Calculated properties

| formula | case | method | remark | result |
|---|---|---|---|---|
| oxygen vacancy (V_O) in low-density amorphous InGaZnO₄ (ρ = 4.75 g/cm³) | model 2 (168 atoms/cell) | HSE06 (relaxed in HSE06) | a learned potential made the glass; not checked against measurements; the highest saddle's energy is only estimated | long-range migration barrier from the deepest site (charge +2) 1.82 eV |
| an O vacancy in amorphous In-Ga-Zn oxide (In:Ga:Zn = 3:1:2) | 168-atom sample no. 7 | HSE06 (relaxed in HSE06) | a learned potential made the glass; not checked against measurements | long-range migration barrier from the deepest site (charge +2) 1.69 eV |
| O vacancy in amorphous In–Ga–Zn–O with a cation ratio In:Ga:Zn of 1:1:4 | model 4 (156 atoms/cell) | HISS | a learned potential made the glass; not checked against measurements | long-range migration barrier from the deepest site (charge +2) 1.84 eV |
| H interstitial in amorphous In-Ga-Zn-O (In:Ga:Zn = 5:1:6) | model 7 (162 atoms/cell) | r²SCAN | a learned potential made the glass; the activation energy is too high, to judge by measurements | long-range migration barrier from the deepest site (charge +1) 1.15 eV |
| O vacancy in amorphous In–Ga–Zn–O with a cation ratio In:Ga:Zn of 2:3:1 | model 6 (174 atoms/cell) | DD-PBE0 | a learned potential made the glass; not checked against measurements; a lower path may be missing | long-range migration barrier from the deepest site (charge +2) 1.74 eV |
| an O vacancy in amorphous Ga-Zn oxide (Ga:Zn = 2:1) | 168-atom sample no. 7 | HSE06 (relaxed in HSE06) | a learned potential made the glass; not checked against measurements; corrected for the glass's own relaxation | long-range migration barrier from the deepest site (charge +2) 1.80 eV |
| O vacancy in amorphous In–Zn–O with a cation ratio In:Zn of 1:5 | mean over samples | HSE06 (relaxed in HSE06) | a learned potential made the glass; not checked against measurements | long-range migration barrier from the deepest site (charge +2) 1.34 eV |
| O vacancy in amorphous Ga–Zn–O with a cation ratio Ga:Zn of 5:1 | model 4 (174 atoms/cell) | HISS | a learned potential made the glass; not checked against measurements | long-range migration barrier from the deepest site (charge +2) 1.46 eV |
| an O vacancy in amorphous In-Ga-Zn oxide (In:Ga:Zn = 3:1:1) | 168-atom sample no. 1 | HSE06 (relaxed in HSE06) | a learned potential made the glass; not checked against measurements | long-range migration barrier from the deepest site (charge +2) 1.54 eV |
| an O vacancy in amorphous In-Ga oxide (In:Ga = 2:1) | 180-atom sample no. 3 | r²SCAN | a learned potential made the glass; not checked against measurements | long-range migration barrier from the deepest site (charge +2) 1.10 eV |
| O vacancy in amorphous In–Ga–Zn–O with a cation ratio In:Ga:Zn of 1:2:1 | model 5 (171 atoms/cell) | r²SCAN | a learned potential made the glass; not checked against measurements; corrected for the glass's own relaxation | long-range migration barrier from the deepest site (charge +2) 1.54 eV |
| H interstitial in amorphous In-Ga-Zn-O (In:Ga:Zn = 2:1:3) | model 1 (162 atoms/cell) | HISS | a learned potential made the glass; the activation energy is too high, to judge by measurements | long-range migration barrier from the deepest site (charge +1) 1.60 eV |